[r2SCAN+rVV10] unsupported (001) nanosheet comprising 6 cationic layers of orthorhombic Pca21-HfO2, polar axis c, 1×2 cell, with 2 × (OH⁻ added on the positive face and H⁺ added on the negative face), doped with 1 Zr for Hf per 52 Å² cell, dopants in the middle layers (remark: not checked against measurements; sensitive to the arrangement of H; the k-mesh can miss a band edge): ionisation energy (polarization's positive face) = 6.92 eV, ionisation energy (polarization's negative face) = 5.83 eV, electron affinity (polarization's positive face) = 2.73 eV, electron affinity (polarization's negative face) = 1.64 eV, theoretical band gap (counting any surface states) = 4.19 eV
[r2SCAN+rVV10] free-standing (111) slab of monoclinic (P21/c) HfO2 with 10 cation layers, bare (remark: not checked against measurements; the k-mesh can miss a band edge): ionisation energy (mean of both faces) = 7.18 eV, electron affinity (mean of both faces) = 2.79 eV, theoretical band gap (counting any surface states) = 4.39 eV
[one-shot HSE06 on r2SCAN+rVV10 orbitals and geometries] free-standing (011) slab of monoclinic (P21/c) ZrO2 with 5 cation layers, bare (remark: this method missed its lab check; the k-mesh can miss a band edge): ionisation energy (from the bulk band edge, face with the higher vacuum level) = 7.45 eV, ionisation energy (from the bulk band edge, face with the lower vacuum level) = 7.06 eV